First-principles data

A15 W(111)/KHoS2(0001) interface; r²SCAN+rVV10 (remark: this method failed a lab check: work of separation); W_sep: 0.37 J/m2
Os(0001)/LaSb5O12(10-14) interface; r²SCAN+rVV10 (remark: this method failed a lab check: work of separation); W_sep: 2.02 J/m2
R-3m Bi2Se3(0001) on Fd-3m Ge(111); r²SCAN+rVV10; W_sep: 0.66 J/m2
P-43m Cu3VS4(110) on Pnma TcP3(100); r²SCAN+rVV10; W_sep: 0.80 J/m2; interface dipole Δ: 1.12 eV
AlAsO4(01-12)/Sr4As2O(001) interface; r²SCAN+rVV10; W_sep: 1.30 J/m2; interface dipole Δ: 1.34 eV
Sr4As2O(001)/trigonal GeO2(10-11) interface; r²SCAN+rVV10; W_sep: 1.32 J/m2; interface dipole Δ: -1.40 eV
P-43m Cu3TaSe4(110) on I-42m Cu2CdSnTe4(101); r²SCAN+rVV10; W_sep: 0.63 J/m2; interface dipole Δ: 1.52 eV
Ti5Si3(10-10)/NiS(11-20) interface; r²SCAN+rVV10; W_sep: 3.85 J/m2; minimum interfacial distance: 2.22 Å; contact potential difference: -1.77 eV
Bi2Ru2O7(100)/HfO2(010) [Pbca] interface; r²SCAN+rVV10 (remark: this method failed a lab check: work of separation); W_sep: 1.50 J/m2
Pd2Si(10-10)/IrO2(100) interface; r²SCAN+rVV10; W_sep: 2.62 J/m2; minimum interfacial distance: 1.67 Å; contact potential difference: -1.40 eV
Ag2ZnSiS4(010)/SrTa4O11(10-12) interface; r²SCAN+rVV10; W_sep: 0.91 J/m2; interface dipole Δ: 1.09 eV
Ni3Se2(10-11)/NbAs(001) interface; r²SCAN+rVV10 (remark: the work of separation and contact potential missed their lab checks); W_sep: 1.05 J/m2; contact potential difference: 0.19 eV
α-cristobalite-type SiO2(111) with a Re(0001) overlayer; r²SCAN+rVV10 (remark: this method failed a lab check: a work of adhesion's change between two substrates); W_sep: 0.28 J/m2; work of adhesion (capped at twice the metal surface energy): 0.28 J/m2; Young's contact angle: 156 deg
As(0001)/trigonal SiO2(01-11) interface; r²SCAN+rVV10 (remark: this method failed a lab check: work of separation); W_sep: 0.23 J/m2
I-42d SiO2(100) on Ia-3 Lu2O3(110); r²SCAN+rVV10; W_sep: 1.31 J/m2; interface dipole Δ: 1.44 eV
Pd3S(001)/ZrSe3(001) interface; r²SCAN+rVV10 (remark: this method failed a lab check: work of separation); W_sep: 1.13 J/m2